{"formula": "SiO2(101) (α-cristobalite, 4.9 single silanols/nm²)", "case": "band of the Si-O stretch of O bonded to Hf and Si (mixed with the bend of OH bonded to Hf and Si; one mode per cell) at the reacting site after the step O-HfCl3* + Me2NNH2 → O-HfCl2(NHNMe2)* + HCl (earlier: HfCl4 binds at O-H and loses Cl as HCl), 1.6 nm² surface cell", "xc": "rev-vdW-DF2", "remark": "not checked against measurements; the product may have lower forms", "IR band intensity per simulation cell (electric field along the surface normal) [km/mol]": 440}
{"formula": "Si(100)-(2×1) surface made up of H–Si–Si–NH2 dimers with all NH2 groups on one side of the row", "case": "band of the symmetric C-H stretch of CH3 bonded to C (3 modes per cell) at the reacting site after the step N-H* + Hf(NEtMe)4 → N-Hf(NEtMe)3* + HNEtMe, 1.2 nm² surface cell", "xc": "GGA-PBEsol", "remark": "not checked against measurements; the product may have lower forms; rough, from few k-points", "sum of the two in-plane components of the infrared intensity per cell [km/mol]": 140}